compound, space group, method, calculated E_g^dir − E_g (DD-RSH-CAM) [eV]
AlYSr2Li4SiN6, "Cm, No. 8", DD-RSH-CAM with spin-orbit coupling, 0.27